Lu$_2$V$_2$O$_7$ [P-1, no. 2]
functional: r²SCAN+U
bulk modulus B$_0$: 123 GPa

CdAlSbS [Pca2$_1$, no. 29]
functional: r²SCAN+rVV10
mass per unit volume: 4.56 g/cm³
energy above the lowest-energy combination of other phases: 46 meV atom⁻¹
cohesive energy E$_c$: 3.28 eV atom⁻¹

YGa$_2$ [P6/mmm, no. 191]
functional: r²SCAN
mass per unit volume: 6.07 g/cm³
energy above the lowest-energy combination of other phases: -63 meV atom⁻¹
cohesive energy E$_c$: 4.04 eV atom⁻¹
total DOS at the Fermi energy: 0.36 per eV per atom

Mg$_3$Cu$_3$Ga$_8$(123) [Immm, no. 71]
functional: r²SCAN
work function φ: 4.23 eV

perovskite RbMnF3 [Pm-3m]
functional: r²SCAN+U
maximum local magnetic moment: 4.26 Bohr magnetons
saturation magnetization: 0.00 T
energetic preference for ferromagnetism over the lowest-lying alternative ordering: -29 meV per magnetic atom

Pt$_5$InSi(113) [P4/mmm, no. 123]
functional: GGA-PBEsol
work function φ: 5.09 eV

Sc$_6$Te$_2$Se(101) [C2/m, no. 12]
functional: r²SCAN
surface energy: 0.91 J/m^2

TiFeSb [F-43m], (100) surface
functional: r²SCAN
work function φ: 3.31 eV